| Crystal | Symmetry | System | Method | Result | measured |
|---|---|---|---|---|---|
| RbInMo2O8 | P-3 | - | r²SCAN | ΔE_f -2.1 eV per atom | - |
| YAlGe | P63/mmc | - | r²SCAN | magnetic moment per atom 0.0 Bohr magnetons per atom | - |
| SnP2S6 | R3 | - | r²SCAN | m*_DOS,e 0.56 m0; effective electron mass m_n* in the direction of lowest mass 0.48 m0; electron effective mass in the heaviest direction 0.96 m0; energy separation to the next conduction band at the CBM 2.37 eV; density of states effective mass of holes m_dh 5.02 m0; m_h* along the lightest direction 0.89 m0 | - |
| RbPd2Se3 | P-3m1 | - | r2SCAN with independent particles and HSE06's gap | theoretical maximum solar cell efficiency for a film 50 nm thick 24.0 % | - |
| Hg2InNbS2 | P-6m2 | - | r2SCAN+rVV10, from the optical spectrum | intraband plasma frequency 4.54 eV | - |
| ThCr2Si2-type SrCo2Si2 | I4/mmm | - | GGA-PBEsol | phonon-limited resistivity along the most conductive direction at 300 K 13.70 μΩ-cm; maximum-to-minimum directional resistivity ratio 1.57; phonon contribution to the electrical resistivity at 77 K (Ziman formula) 2.59 μΩ-cm; phonon-limited (1/ρ)(dρ/dT) at T = 300 K 0.38 % per K; Drude relaxation time at 300 K 19.7 fs; ħω_p (PBEsol) 3.71 eV | - |
| KAlSiTe4 | I222 | - | r2SCAN+rVV10 | calculated direct gap E_g^dir 1.11 eV | - |
| YBe4Al4P8 | P-3m1 | - | PBEsol, at 300 K with vibrations | vibrationally corrected PBEsol equilibrium volume at 300 K 17.82 Å^3/atom | - |
| Lu2MgSe4 | R-3m | temperature: 300, bands: hse06, carriers: holes, doping: 19 | r2SCAN's bands fitted to HSE06's (with spin-orbit coupling) | bandgap of the input band structure (HSE06 with SOC) 2.53 eV | - |
| RePS | Pmn21 | - | vdW-DF3-opt2 | mass density 9.05 g/cm^3; decomposition energy (negative if stable) 64 meV per atom; DOS at the Fermi level 0.08 per eV per atom | - |
| LuScAu2Ge2 | P3m1 | - | r²SCAN | magnetic moment per atom 0.0 Bohr magnetons per atom | - |
| Ca6Tl5F2 | I4/mmm | wavelength: 633, thickness: 10 | r2SCAN+rVV10, for the best-conducting or the mean polarisation | lowest plasmon excitation energy (polarization-averaged or polarized along the best-conducting direction) 7.02 eV | - |
| Ca2Pt3 | Immm | - | r²SCAN | calculated band-gap energy 0.0 eV | - |
| SnB2O3F2 | P3 | - | r2SCAN+rVV10 | magnetic moment per atom 0.0 Bohr magnetons per atom | - |
| TlSc5Te8 | C2/m | - | HSE | calculated band-gap energy 1.0 eV | - |
| lautite (CuAsS) | - | - | r²SCAN | mass density 4.90 g/cm^3; decomposition energy (negative if stable) -12 meV per atom; E_coh per atom 3.48 eV per atom; DOS at the Fermi level 0.02 per eV per atom | CuAsS (lautite, Pna21): density = 4.9 g/cm³ |
| WOSF | C2 | - | r2SCAN+rVV10 | mass density 6.38 g/cm^3; decomposition energy (negative if stable) 79 meV per atom; E_coh per atom 5.72 eV per atom | - |
| SrCu2O3 | Pmmm | - | rev-vdW-DF2 | mass density 5.52 g/cm^3; decomposition energy (negative if stable) 37 meV per atom; DOS at the Fermi level 0.22 per eV per atom | - |
| Zr(HPO3)2 | P-3m1 | - | r²SCAN | ΔE_f -2.3 eV per atom | - |
| NaBeP | P63/mmc | - | r²SCAN | mass density 2.04 g/cm^3; decomposition energy (negative if stable) -111 meV per atom; E_coh per atom 3.34 eV per atom | - |
| Li2Ge2O5 | Ccc2 | - | r²SCAN | modulus of elasticity in shear 38 GPa; modulus of elasticity in tension 97 GPa | - |
| Li7Ba2Pd | R3m | nonmagnetic calculation | r²SCAN | cell volume per atom 28 Å^3/atom | - |
| PON | P212121 | - | HSE | calculated direct gap E_g^dir 6.03 eV; mass density 2.70 g/cm^3; decomposition energy (negative if stable) 18 meV per atom | - |
| PoCl4 | I41/amd | - | HSE | bandgap calculated with the HSE06 hybrid functional 2.24 eV | - |